DFT results

CeAl₂C₂ [P3̄m1, No. 164] by DFT (r2SCAN) => E_f -0.40 eV atom⁻¹
Cs₆Cu₃Cl₁₀ [P1, No. 1] by r²SCAN+rVV10 (remark: the magnetic order is undecided) => total magnetic moment per atom 0.05 μ_B/atom
FeTi₂MoO₇ [P1̄, No. 2] by r²SCAN+U => crystal density 4.96 g/cc, decomposition energy (negative if stable) 59 meV atom⁻¹
ordered RbMg₀.₅Zn₀.₅Br₃ [P4/m, No. 83] by hybrid DFT (HSE06) => computed electronic band gap 2.85 eV
NiBrCl₂ [P2/m, No. 10] by r²SCAN+rVV10 => E_f -0.79 eV atom⁻¹
RbPtHg3 [P63/mmc] by r²SCAN+rVV10 => crystal density 11.30 g/cc, decomposition energy (negative if stable) 102 meV atom⁻¹, E_coh per atom 2.02 eV atom⁻¹, electronic density of states at the Fermi level N(EF) 0.36 per eV per atom
SrCu2O3 [Cmmm] by r²SCAN+rVV10 => E_f -1.58 eV atom⁻¹
lithium disilicate [Ccc2, No. 37] by DFT (r2SCAN) => crystal density 2.46 g/cc, decomposition energy (negative if stable) -2 meV atom⁻¹, E_coh per atom 5.80 eV atom⁻¹; vs measured: density 2.454 g/cm³ (orthorhombic)
NaMgPtH₆ [F4̄3m, No. 216] by DFT (r2SCAN) => H-s PDOS at EF 0.100 per eV per atom of any kind
NiFe₃O₆ [Cm, No. 8] by r²SCAN+U => maximum on-site magnetic moment 3.90 Bohr magnetons, magnetisation μ0M 0.21 T, FM stabilisation energy against the most favourable competing order -247 meV per magnetic atom
RbFeO2 [P212121] by r²SCAN+U => total magnetic moment per atom 0.00 μ_B/atom
NaMn₄O₅ [Cm, No. 8] by r²SCAN+U => E_f -1.96 eV atom⁻¹
Na3LaBi2 [P-3m1] by DFT (r2SCAN) => crystal density 5.81 g/cc, decomposition energy (negative if stable) 37 meV atom⁻¹, E_coh per atom 2.70 eV atom⁻¹
Hf₂Ir₂Sn [P3m1, No. 156] by DFT (PBE) => total magnetic moment per atom 0.00 μ_B/atom
Yb₂Zr₃O₈ [C2/m, No. 12] by DFT (r2SCAN) => mean atomic volume 14.1 Å^3/atom
LiMn(O₂)(PO₄) [P4₂/m, No. 84], transition: Néel by r²SCAN+U linear response, Monte Carlo => linear-response Néel temperature TN 15 K
Cs2NaNbF6 [Fm-3m] by DFT (r2SCAN) => mean atomic volume 17.5 Å^3/atom
SiNH [Pca2₁, No. 29] by DFT (r2SCAN) => total magnetic moment per atom 0.00 μ_B/atom
calcium pyrosulfate [P2₁, No. 4] by DFT (PBE) => E_f -1.78 eV atom⁻¹
Nb(BF4)F4 [Fmm2] by DFT (r2SCAN) => E_f -3.17 eV atom⁻¹
MgMn₅As₄ [P4̄m2, No. 115] by DFT (r2SCAN) => computed electronic band gap 0.57 eV
ordered CsBr₀.₂Cl₀.₈ [Cmm2, No. 35] by DFT (PBE) => total magnetic moment per atom 0.00 μ_B/atom
NaLiTiO₃ [C2/m, No. 12] by DFT (r2SCAN) => incompressibility 116 GPa
Mn₂IrPt [P4/mmm, No. 123] by DFT (r2SCAN) => maximum on-site magnetic moment 3.79 Bohr magnetons, magnetisation μ0M 0.00 T, absolute DOS spin polarization at EF 0.0 %, FM stabilisation energy against the most favourable competing order -117 meV per magnetic atom